At the LDA on rescaled PBEsol geometries level, the ledge along [1-11] on the (110)-oriented surface of tungsten disilicide (C11b structure, unreconstructed, one layer high, from the vicinal (2 1 -1) surface with terraces 5.9 Å wide, lowest-energy edge termination in PBEsol at midway chemical potentials, whose least coordinated atom is Si with 5 neighbours, stoichiometric) (remark: such dipoles came out smaller than the few measured ones) shows a dipole moment per step-edge period μ_step (positive for a work function decrease) of -0.175 D. According to r2SCAN+rVV10 on rescaled PBEsol geometries, the step along [001] on the (110) surface of Mo [Im-3m] (unreconstructed, one layer high, from the vicinal (750) surface with terraces 13.3 Å wide) (remark: such dipoles came out smaller than the few measured ones) has a dipole moment per step-edge period μ_step (positive for a work function decrease) of 0.270 D. At the LDA on rescaled PBEsol geometries level, the ledge along [1-10] on the (110)-oriented surface of ruthenium aluminide [No. 221] (single-height step on vicinal (4 4 -1) with 11.9 Å wide terraces, no reconstruction, PBEsol lowest-energy edge at midpoint chemical potentials, minimum coordination number 7 at Al, 0.5 extra Al atoms per repeat unit with respect to the bulk and terraces) (remark: such dipoles came out smaller than the few measured ones) shows a dipole moment per step-edge period μ_step (positive for a work function decrease) of 0.113 D. According to PBEsol, the non-close-packed step running along [11-2] on the (111) surface of metallic rhodium [No. 225] (no reconstruction, monolayer-high, from the (243) vicinal surface with 8.0 Å wide terraces) (remark: such dipoles came out smaller than the few measured ones) has a dipole moment per step-edge period μ_step (positive for a work function decrease) of 0.373 D. At the LDA on rescaled PBEsol geometries level, the type A step (close-packed edge, {100}-type riser) between (111) terraces of scandium trialuminide (L12 structure, unreconstructed, one layer high, from the vicinal (112) surface with terraces 6.7 Å wide, lowest-energy edge termination in PBEsol at midway chemical potentials, whose least coordinated atom is Sc with 7 neighbours, with 0.33 more Sc atoms per period than the crystal and its terraces would have) (remark: such dipoles came out smaller than the few measured ones) shows a dipole moment per step-edge period μ_step (positive for a work function decrease) of 0.507 D. At the LDA on rescaled PBEsol geometries level, B-steps, running along a close-packed direction with triangular microfacets, on the (111) surface of iridium [No. 225] (no reconstruction, monolayer-high, from the (775) vicinal surface with 14.9 Å wide terraces) (remark: such dipoles came out smaller than the few measured ones) shows a dipole moment per step-edge period μ_step (positive for a work function decrease) of 0.207 D. According to LDA on rescaled PBEsol geometries, the ledge along [010] on the (100)-oriented surface of titanium mononitride [No. 225] (no reconstruction, monolayer-high, from the (601) vicinal surface with 12.6 Å wide terraces) (remark: rough, as it depends on the slab's thickness; such dipoles came out smaller than the few measured ones) has a dipole moment per step-edge period μ_step (positive for a work function decrease) of 0.005 D. At the PBEsol level, the [-12-10]-oriented step edge, as found on vicinal surfaces inclined toward (0001), on the (10-11) face of ruthenium metal [No. 194] (monolayer-high step on the unreconstructed (30-34) vicinal surface, 15.6 Å wide terraces with closely spaced top two planes, edge termination second lowest in PBEsol energy, with 7-fold coordinated Ru as its least coordinated atom) (remark: such dipoles came out smaller than the few measured ones) shows a dipole moment per step-edge period μ_step (positive for a work function decrease) of 0.191 D.